Simulation summary

Within r2SCAN+rVV10, the (100) surface of Cl5 Pu1 Rb2 (Pnma, No. 62) (outermost layer Cl, subsurface Cl and 2 Rb) is found to have an E_surf of 0.29 J/m².

Within r²SCAN, the (010) surface of double perovskite NaPr2IrO6 (outermost layer O, subsurface O) is found to have an E_surf of 1.34 J/m².

Within r²SCAN, the (103) surface of Dy1 Ge2 Rh2 (I4/mmm, No. 139) (outermost layer Rh, subsurface Ge) is found to have an E_surf of 1.33 J/m².

The (100) surface of ScHfN2 (P4/mmm) (ending in half a plane of HfN over ScN) was studied in r²SCAN, where its E_surf equals 2.39 J/m².

Within r²SCAN, the (101) surface of Au2 Ga1 La1 Sn1 (P4/nmm, No. 129) (outermost layer half a plane of La, subsurface AuGa) is found to have an E_surf of 1.00 J/m².

Within r2SCAN+rVV10, the (010) surface of Ba1 Se4 Sn1 Sr1 (Ama2, No. 40) (outermost layer half a plane of Ba, subsurface Se) is found to have an E_surf of 0.49 J/m².

Within r²SCAN, the (103) surface of Hf2 Hg1 (I4/mmm, No. 139) (outermost layer Hf2 Hg1, subsurface Hf2 Hg1) is found to have an E_surf of 1.67 J/m².

Within r²SCAN, the (100) surface of Ba2 Cu3 S6 V1 (C2/c, No. 15) (outermost layer Ba, subsurface 3 S) is found to have an E_surf of 0.26 J/m².

The (100) surface of B2 C5 Pr5 (P4/ncc, No. 130) (outermost layer Pr, subsurface C and B) was studied in r²SCAN, where its E_surf equals 1.31 J/m².

Within r²SCAN, the (001) surface of Ba1 P2 Ru2 (I4/mmm, No. 139) (outermost layer half a plane of Ba, subsurface P) is found to have an E_surf of 0.78 J/m².

Within r²SCAN, the (130) surface of HfZr5N3 (Cmmm) (ending in half a plane of N over HfZr2) is found to have an E_surf of 2.35 J/m².

Within r²SCAN, the (11-2) surface of La5 O12 Ti2 (C2/m, No. 12) (outermost layer O, subsurface TiO4, O and 5 La) is found to have an E_surf of 0.61 J/m².

Within r²SCAN, the (10-10) surface of Mn3Sn2Ge (P6/mmm) (ending in half a plane of MnGe over Sn) is found to have an E_surf of 1.02 J/m².

The (010) surface of CeOs2B2 (Fddd) (ending in B over CeOs2) was studied in r²SCAN, where its E_surf equals 2.17 J/m².

Within r²SCAN, the (101) surface of Rh2CoSn (I4/mmm) (ending in half a plane of Sn over Rh) is found to have an E_surf of 1.94 J/m².

The (100) surface of Mn1 Si2 Ti1 (Pbam, No. 55) (outermost layer Ti3Si2, subsurface 2 Si) was studied in r²SCAN, where its E_surf equals 2.01 J/m².

The (101) surface of Ag1 Al1 Cd2 Se4 (I-42m, No. 121) (outermost layer half a plane of Ag, subsurface Se) was studied in r2SCAN+rVV10, where its E_surf equals 0.52 J/m².

The (10-2) surface of KHC2O4 (P21/c, No. 14) (outermost layer K, subsurface HCO3) was studied in r2SCAN+rVV10, where its E_surf equals 0.19 J/m².

The (010) surface of S1 Ta6 (P-1, No. 2) (outermost layer Ta, subsurface Ta and S) was studied in r²SCAN, where its E_surf equals 2.23 J/m².

Within r²SCAN, the (110) surface of Ce5Tl3 (I4/mcm) (ending in half a plane of Ce2Tl2 over 2 Ce) is found to have an E_surf of 1.05 J/m².

Within r²SCAN, the (10-11) surface of Al1 N1 Ti2 (P63/mmc, No. 194) (outermost layer half a plane of N, subsurface Al) is found to have an E_surf of 2.11 J/m².

Within r2SCAN+rVV10, the (11-1) surface of Ag1 As1 Ba1 S3 (C2/m, No. 12) (outermost layer half a plane of S, subsurface As) is found to have an E_surf of 0.40 J/m².

Within r2SCAN+rVV10, the (101) surface of F1 I1 O2 (P212121, No. 19) (outermost layer F, subsurface O) is found to have an E_surf of 0.33 J/m².

The (10-10) surface of LaCuSi (P63/mmc) (ending in half a plane of La over CuSi) was studied in r²SCAN, where its E_surf equals 1.45 J/m².

Within r²SCAN, the (110) surface of Heusler Ru2MnSi (Fm-3m, No. 225) (outermost layer Ru2MnSi, subsurface Ru2MnSi) is found to have an E_surf of 2.39 J/m².

Within r²SCAN, the (010) surface of double perovskite La2NiIrO6 (outermost layer half a plane of O, subsurface half a plane of O and La) is found to have an E_surf of 1.44 J/m².

Within r²SCAN, the (001) surface of Ba3ZnAl4 (Pmmn) (ending in Ba over ZnAl2) is found to have an E_surf of 0.70 J/m².

The (101) surface of B2 C1 Pt2 Y1 (I4/mmm, No. 139) (outermost layer half a plane of Y, subsurface Pt) was studied in r²SCAN, where its E_surf equals 1.71 J/m².

The (101) surface of La5 Si3 (I4/mcm, No. 140) (outermost layer half a plane of La, subsurface La and Si) was studied in r²SCAN, where its E_surf equals 0.90 J/m².

Within r2SCAN+U, the (010) surface of O5 P1 W1 (Pna21, No. 33) (outermost layer O2P, subsurface O) is found to have an E_surf of 1.13 J/m².

The (001) surface of O3 Rh1 Tb1 (Pnma, No. 62) (outermost layer 2 O, subsurface O) was studied in r²SCAN, where its E_surf equals 1.89 J/m².

The (100) surface of spinel MnFe2O4 (Fd-3m, No. 227) (outermost layer half a plane of Mn, subsurface 2 O) was studied in r2SCAN+U, where its E_surf equals 1.29 J/m².